Computed values

scalar-relativistic CCSD(T) predicts that an isolated K⁰–Ba⁰ atom pair (state: lowest found, energy reference: free atoms) (remark: not checked against measurements) has an energy relative to the separated atoms at R = 0.9 Å of 280.5 eV, an energy relative to the separated atoms at R = 1 Å of 196.1 eV, an energy relative to the separated atoms at R = 1.1 Å of 136.6 eV, an energy relative to the separated atoms at R = 1.2 Å of 96.02 eV, an energy relative to the separated atoms at R = 1.3 Å of 69.24 eV and an energy relative to the separated atoms at R = 1.4 Å of 50.40 eV.

scalar-relativistic CCSD(T) predicts that an isolated Na⁰–Ba⁰ atom pair (state: lowest found, energy reference: free atoms) (remark: not checked against measurements) has an energy relative to the separated atoms at R = 0.2 Å of 10688.5 eV, an energy relative to the separated atoms at R = 0.25 Å of 6591.8 eV, an energy relative to the separated atoms at R = 0.3 Å of 4386.5 eV, an energy relative to the separated atoms at R = 0.35 Å of 3045.1 eV, an energy relative to the separated atoms at R = 0.4 Å of 2151.9 eV and an energy relative to the separated atoms at R = 0.45 Å of 1557.8 eV.

scalar-relativistic CCSD(T) predicts that an isolated Ti⁰–Pd⁰ atom pair (state: lowest found, energy reference: free atoms) (remark: not checked against measurements) has an energy relative to the separated atoms at R = 0.3 Å of 6846.4 eV, an energy relative to the separated atoms at R = 0.35 Å of 4589.3 eV, an energy relative to the separated atoms at R = 0.4 Å of 3208.5 eV, an energy relative to the separated atoms at R = 0.45 Å of 2312.2 eV, an energy relative to the separated atoms at R = 0.5 Å of 1707.5 eV and an energy relative to the separated atoms at R = 0.6 Å of 975.5 eV.

scalar-relativistic LDA gives an isolated Kr⁰–Ru⁰ atom pair (state: lowest found, energy reference: free atoms) (remark: not checked against measurements) an energy relative to the separated atoms at R = 0.8 Å of 472.4 eV, an energy relative to the separated atoms at R = 0.9 Å of 296.5 eV, an energy relative to the separated atoms at R = 1 Å of 185.8 eV, an energy relative to the separated atoms at R = 1.1 Å of 117.0 eV, an energy relative to the separated atoms at R = 1.2 Å of 74.08 eV and an energy relative to the separated atoms at R = 1.3 Å of 47.37 eV.

scalar-relativistic MP2 predicts that an isolated Tc⁰–Ru⁰ atom pair (state: lowest found, energy reference: free atoms) (remark: not checked against measurements; less sure, as one determinant describes the pair poorly) has an energy relative to the separated atoms at R = 1.8 Å of -2.441 eV and an energy relative to the separated atoms at R = 2 Å of -3.752 eV.

scalar-relativistic CCSD(T) gives an isolated pair of neutral Ge and Tl atoms (lowest electronic state found, relative to the separate atoms) (remark: not checked against measurements) an energy relative to the separated atoms at R = 0.8 Å of 566.1 eV, an energy relative to the separated atoms at R = 0.9 Å of 350.4 eV and an energy relative to the separated atoms at R = 1 Å of 218.7 eV.

scalar-relativistic ωB97M-V predicts that an isolated In⁰–Lu⁰ atom pair (state: lowest found, energy reference: free atoms) (remark: not checked against measurements) has an energy relative to the separated atoms at R = 2.6 Å of -0.916 eV.

scalar-relativistic Hartree-Fock predicts that an isolated Zn⁰–Pd⁰ atom pair (state: lowest found, energy reference: free atoms) (remark: not checked against measurements) has an energy relative to the separated atoms at R = 1.3 Å of 39.70 eV, an energy relative to the separated atoms at R = 1.4 Å of 24.94 eV, an energy relative to the separated atoms at R = 1.5 Å of 15.57 eV, an energy relative to the separated atoms at R = 1.6 Å of 9.608 eV, an energy relative to the separated atoms at R = 1.8 Å of 3.395 eV and an energy relative to the separated atoms at R = 2 Å of 0.930 eV.

scalar-relativistic Hartree-Fock predicts that an isolated S⁰–Kr⁰ atom pair (state: lowest found, energy reference: free atoms) (remark: not checked against measurements) has an energy relative to the separated atoms at R = 0.2 Å of 10729.5 eV, an energy relative to the separated atoms at R = 0.25 Å of 6592.8 eV, an energy relative to the separated atoms at R = 0.3 Å of 4287.3 eV, an energy relative to the separated atoms at R = 0.35 Å of 2944.9 eV, an energy relative to the separated atoms at R = 0.4 Å of 2121.8 eV and an energy relative to the separated atoms at R = 0.45 Å of 1574.8 eV.

scalar-relativistic ωB97M-V gives an isolated Sr⁰–Bi⁰ atom pair (state: lowest found, energy reference: free atoms) (remark: not checked against measurements; lacks spin-orbit coupling, which matters here) an energy relative to the separated atoms at R = 1.1 Å of 197.5 eV, an energy relative to the separated atoms at R = 1.2 Å of 134.7 eV, an energy relative to the separated atoms at R = 1.3 Å of 93.34 eV, an energy relative to the separated atoms at R = 1.4 Å of 65.01 eV, an energy relative to the separated atoms at R = 1.5 Å of 45.45 eV and an energy relative to the separated atoms at R = 1.6 Å of 31.85 eV.

scalar-relativistic LDA predicts that an isolated Si⁰–Hg⁰ atom pair (state: lowest found, energy reference: free atoms) (remark: not checked against measurements) has an energy relative to the separated atoms at R = 0.6 Å of 900.3 eV, an energy relative to the separated atoms at R = 0.7 Å of 538.1 eV, an energy relative to the separated atoms at R = 0.8 Å of 335.5 eV, an energy relative to the separated atoms at R = 0.9 Å of 209.8 eV, an energy relative to the separated atoms at R = 1 Å of 131.1 eV and an energy relative to the separated atoms at R = 1.1 Å of 82.64 eV.

scalar-relativistic ωB97M-V predicts that an isolated Zn⁰–Tc⁰ atom pair (state: lowest found, energy reference: free atoms) (remark: not checked against measurements) has an energy relative to the separated atoms at R = 0.3 Å of 8201.5 eV, an energy relative to the separated atoms at R = 0.35 Å of 5518.5 eV, an energy relative to the separated atoms at R = 0.4 Å of 3817.9 eV, an energy relative to the separated atoms at R = 0.45 Å of 2731.5 eV, an energy relative to the separated atoms at R = 0.5 Å of 2012.2 eV and an energy relative to the separated atoms at R = 0.6 Å of 1062.9 eV.

scalar-relativistic MP2 predicts that an isolated Ar⁰–Ag⁰ atom pair (state: lowest found, energy reference: free atoms) (remark: not checked against measurements) has an energy relative to the separated atoms at R = 0.7 Å of 531.8 eV, an energy relative to the separated atoms at R = 0.8 Å of 314.8 eV, an energy relative to the separated atoms at R = 0.9 Å of 192.0 eV, an energy relative to the separated atoms at R = 1 Å of 121.6 eV, an energy relative to the separated atoms at R = 1.1 Å of 79.47 eV and an energy relative to the separated atoms at R = 1.2 Å of 52.91 eV.

scalar-relativistic LDA predicts that an isolated La⁰–Au⁰ atom pair (state: lowest found, energy reference: free atoms) (remark: not checked against measurements) has an energy relative to the separated atoms at R = 0.4 Å of 9256.3 eV, an energy relative to the separated atoms at R = 0.45 Å of 6472.4 eV, an energy relative to the separated atoms at R = 0.5 Å of 4678.1 eV, an energy relative to the separated atoms at R = 0.6 Å of 2579.7 eV, an energy relative to the separated atoms at R = 0.7 Å of 1477.4 eV and an energy relative to the separated atoms at R = 0.8 Å of 888.2 eV.

scalar-relativistic PBE0 predicts that an isolated pair of neutral Al and Ca atoms (lowest electronic state found, relative to the separate atoms) (remark: not checked against measurements) has an energy relative to the separated atoms at R = 1.6 Å of 9.021 eV, an energy relative to the separated atoms at R = 1.8 Å of 4.916 eV, an energy relative to the separated atoms at R = 2 Å of 2.419 eV, an energy relative to the separated atoms at R = 2.2 Å of 0.924 eV, an energy relative to the separated atoms at R = 2.4 Å of 0.112 eV and an energy relative to the separated atoms at R = 2.6 Å of -0.237 eV.

scalar-relativistic MP2 predicts that an isolated Cu⁰–Pt⁰ atom pair (state: lowest found, energy reference: free atoms) (remark: not checked against measurements; lacks spin-orbit coupling, which matters here; less sure, as one determinant describes the pair poorly) has an energy relative to the separated atoms at R = 1.3 Å of 38.45 eV and an energy relative to the separated atoms at R = 1.4 Å of 22.96 eV.